lithia in Fm$\bar{3}$m, No. 225, neutral O self-interstitial ($\mathrm{O_{i}}$), 48-atom simulation cell; PBE; calculated widest gap in the density of states around E$_{F}$ 4.224 eV; calculated energy gap between occupied and unoccupied states 4.224 eV [measured: undoped Li2O (Fm-3m): band gap 8.0 eV (single crystal)]
VMnP$_{2}$(010) surface in Pmn2$_{1}$, No. 31, 15.8-Å-thick slab; PBEsol (remark: doubtful); E$_{vac}$ − E$_{F}$ 4.87 eV
MoTa$_{3}$Se$_{8}$ in Cm, No. 8, P atom occupying a Se lattice site ($\mathrm{P_{Se}}$) (site 7 of 8), 6.25% P-doped; r2SCAN (remark: doubtful: the cells may differ in a second way, such as a distortion that only some of them made, so their differences needn't come from the stated change); DOS near E$_{F}$ (about ±0.4 eV) 0.492 states/eV per atom
Ga$_{2}$AlScO$_{6}$ in R3, No. 146; SevenNet-l3i5 (machine-learned potential); V/N 10.1 A^3/atom
HgZnMgTe$_{3}$(100) surface in Imm2, No. 44, 11.2-Å-thick slab; PBEsol; ⟨d$_{NN}$⟩ 2.689 Å; slab thickness between the outermost nuclei 9.600 Å; shortest nearest-neighbor distance 2.583 Å
ZrP2 in Pnma, (010) surface, 7.0 Å film; revPBE (remark: doubtful: it includes the strain energy of another functional's geometry); surface energy σ 1.22 J m-2
SnNi(100) surface in Pnma, No. 62, 8.8-Å-thick slab; LDA; E$_{vac}$ − E$_{F}$ 4.67 eV
A15 Nb3Ge in Pm-3n, neutral Ge vacancy, 32-atom cell; PBE; DOS near E$_{F}$ (about ±0.4 eV) 1.129 states/eV per atom
HgCdSTe(11$\bar{2}$0) surface in R3m, No. 160, 8.7-Å-thick slab; PBE+D3; ionization energy 5.33 eV
Hg$_{2}$Cd$_{3}$S$_{4}$Se(11$\bar{2}$0) surface in R3m, No. 160, 8.5-Å-thick slab; PBE; CBM depth below vacuum 4.62 eV
Zn$_{6}$K$_{2}$O$_{7}$(110) surface in P4$_{2}$/mnm, No. 136, 7.7-Å-thick slab; TPSS; CBM depth below vacuum 3.20 eV
GaInNAs in P3m1, No. 156; PET-OMat-S (machine-learned potential); E$_{form}$ -0.10 eV per atom
D022-TiGa3 in I4/mmm, (100) surface, 3.8 Å film; PBE; ⟨d$_{NN}$⟩ 2.630 Å; slab thickness between the outermost nuclei 2.255 Å; shortest nearest-neighbor distance 2.620 Å
InGaS2 in R3m, sheet, 2 layers; PBEsol (remark: doubtful); CBM depth below vacuum 4.90 eV
magnesium orthosilicate in P$\bar{3}$m1, No. 164, Cl atom occupying an O lattice site ($\mathrm{Cl_{O}}$) (site 2 of 2), 1 out of 24; r2SCAN; calculated widest gap in the density of states around E$_{F}$ 3.735 eV; calculated energy gap between occupied and unoccupied states 0.000 eV [measured: undoped Mg2SiO4 (forsterite, Pnma): band gap 8.7 eV (300 K, normal-incidence specular reflectance)]
InGaPSb in Pmm2, Hf substituting for In, 12.5% Hf; PBE; a-axis lattice constant 4.270 Å; b 4.309 Å; cell length c 6.132 Å; average distance from the dopant site to its 4 nearest neighbors 2.665 Å; relative variation of the volume per atom 0.353 %